Computed values

## HCl attack on a WO₂(OH)-OWO₂OH cluster representing WO₃ with W–O bond rupture in aqueous medium, route starting with metal binding of the new group, in 1 M pre-associated etchant with 3 extra explicit solvent waters
ωB97M-V/C-PCM//B3LYP-D4 results
remark: this method missed its lab check; no saddle was found, so a constrained structure stands in for it; in ωB97M-V/SMD it lies below a neighboring minimum, so is no barrier from that side; includes the metal's uptake of water; the metal may hold too few waters; forms with a further bridge, which can be much lower, were left out
ΔG(TS3, W–O cleavage) vs. separated reactants at 25 °C: -18.2 kJ mol⁻¹

## amorphous In-Ga-Zn oxide (In:Ga:Zn = 4:1:1), Ga atom (bonded to 6 O; 3.90 Å from the defect) at an O vacancy holding two H (charge 0; as two H on metals; the missing O was bonded to 3 In and 1 Zn; nearest metals In at 2.1 Å, In at 2.1 Å, In at 2.1 Å, In at 3.3 Å and In at 3.8 Å)
LAK on r2SCAN geometries results
remark: such values missed their lab check; a learned potential made the glass; includes a lasting rearrangement of the glass
gallium-71 quadrupolar coupling C_Q: -22.7 MHz

## Zn(Me-amd) adsorbed on Rh(111), Me-amd: N,N'-dimethylacetamidinate
RPBE//rev-vdW-DF2 results
remark: the same calculation in rev-vdW-DF2 missed its lab check
E_f (vs. Zn(s), CH₄(g), NH₃(g), H₂(g)): 5.05 eV

## interstitial oxygen in amorphous indium gallium zinc oxide (In:Ga:Zn = 1:1:2), at a site where it rests at charge 0 as a peroxide ion, with O bonded to Ga at 1.89 Å, Ga at 1.97 Å, and O bonded to Zn at 2.10 Å, In at 2.14 Å, Fermi level at the conduction band minimum, against ½O2
HISS results
remark: a learned potential made the glass; not checked against measurements, and a related check on crystals missed; one site in one model; includes a lasting rearrangement of the glass
defect formation energy, q = -2: -1.81 eV

## the gas-phase dissociative electron attachment e⁻ + MoH2F4 → MoHF4 + H⁻
B2GP-PLYP-D3(BJ)//ωB97X-D3(BJ) results
remark: not checked against measurements
thermochemical reaction threshold ΔE(0 K): 0.99 eV

## interstitial H near the interface of amorphous HfO2 on amorphous SiO2, 0.7 Å into the amorphous SiO2 from interface 2, bonded to 1 O at charge +1, bonded to 1 Hf at charge -1
HSE06 results
remark: one site in one model; its depth differs with its charge
net spin moment, q = +1: 0.00 μ_B
shortest bond length of the H atom, to O, charge state +1: 0.967 Å
q_IAO(H), charge state +1: 0.40 e

## dissociation of adsorbed C₂H₅ to adsorbed CH₃ and CH₂ on Si-terminated TiSi(210) (lattice constants b < c < a)
harmonic transition-state theory on r2SCAN+rVV10//rev-vdW-DF2 results
remark: the same calculation in rev-vdW-DF2 missed its lab check on barriers
log₁₀ of the forward rate constant kf (s⁻¹) at 200 °C: -2.0
log₁₀ of the forward rate constant kf (s⁻¹) at 300 °C: 0.6
log₁₀ of the forward rate constant kf (s⁻¹) at 400 °C: 2.5
log10 of the site-normalized backward rate constant in s⁻¹ at unit coverages, 300 °C: -0.2

## B3 aluminium antimonide, T = 300 K, BTE-RTA
r2SCAN + Boltzmann transport (3- and 4-phonon and isotope scattering) results
phonon mean free path ℓ at which the normalised accumulated κ is 10%: 72 nm
phonon mean free path ℓ at which the normalised accumulated κ is 50%: 350 nm
phonon mean free path ℓ at which the normalised accumulated κ is 90%: 2600 nm

## gaseous AlEtCl2, name: dichloro(ethyl)aluminium
ωB97X-D3(BJ) results
ZPVE: 1.863 eV

## rock-salt magnesium monoxide, magnesium divacancy, global-minimum configuration found for each charge state
DD-r2SCAN results
remark: the pair may not be bound; the supercell may bias an open shell's anisotropy; not checked against measurements
minimum dE_f/dε over defect orientations for biaxial tensile strain in the (001) plane, q = -3, EF at the VBM: -171 meV/%
maximum dE_f/dε over defect orientations for biaxial tensile strain in the (001) plane, q = -3, EF at the VBM: -155 meV/%
strain derivative of the defect formation energy for uniaxial stress along [110] (tensile strain positive), charge state -3, EF at the VBM, minimum over defect orientations: -94 meV/%
formation energy change per unit tensile strain under [110] uniaxial stress, highest value over orientations, q = -3, EF at the valence band maximum: -52 meV/%

## atomic C coadsorbed with 12.5 preadsorbed CO per nm² on Mo(110), surface cell area 1.12 nm²
RPBE//rev-vdW-DF2 results
remark: the same calculation in rev-vdW-DF2 missed its lab check on clean surfaces
formation energy referenced to gas-phase CH₄ and H₂: 2.56 eV
E_ads − E_ads(clean surface), positive if weaker: 1.28 eV

## H/Si₀.₅Ge₀.₅(100)-(2×1) with two H per dimer, one on each atom, Al atom (bonded to H and 3 Cl) of intact adsorbed AlCl3, adsorbed at a surface density of 0.82 × 10¹⁴ per cm²
r2SCAN ΔSCF on r2SCAN+rVV10 geometries results
remark: not checked against measurements; one random arrangement of the alloy
shift in Al 2p3/2 core ionisation energy relative to aluminum attached to 3 Cl in AlCl₃ gas: -3.00 eV
Al 2p3/2 BE shift, initial-state part (reference: Al bonded to 3 Cl in gas-phase AlCl₃): -1.13 eV
Al 2p3/2 final-state shift (screening part only) vs. Al bonded to 3 Cl in AlCl₃(g): -1.87 eV

## rs-GaN with 50 cation% Y, stress-free, Ga₂₄Y₂₄N₄₈ SQS supercell, one configuration
r2SCAN+rVV10 results
remark: not checked against measurements
unit-cell parameter a: 4.685 Å

## oxygen interstitial (O_i) in amorphous In-Zn oxide with In:Zn = 5:1, relative to (1/2)O₂ with EF at the CB minimum, site whose relaxed q = 0 state is a peroxy group, bonds in Å: first O to Zn 1.95 and In 2.36, second O to Zn 2.12 and In 2.15
HISS results
remark: a learned potential made the glass; not checked against measurements, and a related check on crystals missed; a single hole may be bound too weakly; one site in one model
defect formation energy, q = -1: 0.48 eV

## bare (100) face of TiN, reaction [C4H7O]* + Ru(dmbd)(CO)3 → [C4H7O]Ru(dmbd)(CO)2* + CO (Ru(dmbd)(CO)3 = tricarbonyl(2,3-dimethylbutadiene)ruthenium) at a full inhibitor layer of butanal (bound by butanal → C4H7O* + ½ H2; 5.6 per nm²), A = 1.78 nm², P = 10 Pa
transition-state theory on rev-vdW-DF2//r2SCAN+rVV10 results
remark: not checked against measurements; a spectator ligand has slipped on or left its metal; with estimated vibrations
log10 of the net turnover frequency in s⁻¹ at 150 °C, neglecting competing reactions: -37.1
log10 of the net turnover frequency in s⁻¹ at 250 °C, neglecting competing reactions: -30.7
log10 of the net turnover frequency in s⁻¹ at 350 °C, neglecting competing reactions: -26.3

## amorphous Si3N4 with 4.3 NH2 and 4.3 NH per nm², inhibitor layer of 1,2-ethanedithiol (bound by ethanedithiol + NH2* → C2H5S2* + NH3), 1.16 nm² cell
r2SCAN+rVV10 results
remark: this method missed its lab check on layers' densities and losses; one patch of a glass that a learned potential made; the slab has a lower form; this layer may not form
saturation coverage θ_sat (filled until no sites remain or further molecules gain over 0.6 eV less than the first): 3.4 molecules per nm²